First-principles data

DFT-PBEsol gives the (110) surface of FePd2Au [P4/mmm] (5.9 Å film) a mean NN distance of 2.608 Å, a geometric slab thickness excluding atomic radii of 4.081 Å and a shortest nearest-neighbor distance of 2.501 Å.